With r2SCAN+rVV10, we obtain for the reaction Zr(SCH3)3* + F* → Zr vacancy + ZrF(SCH3)3(g) at a top Zr atom (originally bonded to 6 F; already out on the surface, 6.4 Å from its lattice site) on fluorinated monoclinic ZrO2(-111), with 18.0 F per nm² (in a rebuilt form of the surface, 1.33 nm² cell) (remark: not checked against measurements; a state may be metastable; includes a rearrangement of the surface; the surface has many rebuilt forms, and lower ones may exist; the surface is metastable, as it has a lower form) an energy cost of releasing the etch product from the surface into the gas phase of 3.56 eV.
With transition-state theory on r2SCAN+rVV10, we obtain for the reaction O-Sn(iPr)(NMe2)2* + H2O → O-Sn(iPr)(NMe2)(OH)* + HNMe2 (co-reactant's ligand exchange; following O-H* + Sn(iPr)(NMe2)3 → O-Sn(iPr)(NMe2)2* + HNMe2; the grafted Sn is bonded to one O and two OH of the surface) on hydroxyl-terminated β-Ga2O3(010), 5.8 terminal OH and 5.8 bridging OH per nm² (cell cross-section 1.37 nm² parallel to the surface) (remark: this method missed its lab check on barriers; a barrierless path may exist; a higher saddle may lie on the way; the barrier may be largely the molecule's release from another site; the products lie above the transition state; the reference surface relaxed to a lower form) a log10 of the surface reaction rate constant in s⁻¹, starting from the adsorbed state, at 400 °C of 6.0.
With transition-state theory on rev-vdW-DF2//r2SCAN+rVV10, we obtain for the reaction O-VO(OiPr)2* + H2O → O-V(OH)2(OiPr)2* (addition across a double bond; following O-H* + VO(OiPr)3 → O-VO(OiPr)2* + iPrOH; the grafted V is bonded to one O of the surface) on hydroxylated α-cristobalite SiO2(101) with 4.9 single silanols per nm² (cell cross-section 1.63 nm² parallel to the surface) (remark: not checked against measurements; a higher saddle may lie on the way) a log10 of the surface reaction rate constant in s⁻¹, starting from the adsorbed state, at 300 °C of 3.6 and a log10 of the surface reaction rate constant in s⁻¹, starting from the adsorbed state, at 400 °C of 4.7.
Calculations on vacancy-mediated tantalum diffusion in cubic zirconium monocarbide (#225) (Zr-site species + V_Zr pair, chemical-potential range cut off by elemental precipitation or spontaneous vacancies, stability against other compounds not imposed) with r²SCAN (remark: this method missed its lab check; a lower path may be missing; diffusion in real samples may be far faster) yield an activation energy of diffusion with equilibrium vacancies, Zr-rich of 12.65 eV and an activation energy of diffusion with equilibrium vacancies, C-rich of 11.51 eV.